First-principles data

PBEsol predicts that LiVF3 (space group R-3) has an a of 4.829 Å, a length of lattice vector c of 15.07 Å, a mass density of 3.761 g/cm³, an average nearest-neighbor distance ⟨d_NN⟩ of 1.933 Å, a min. Li–1NN distance of 1.902 Å and a longest Li–X distance (X = first-shell neighbor) of 2.122 Å.
LDA predicts that Al2Ge2Se2S3 (space group P3m1) has a calculated band gap of 0.0 eV.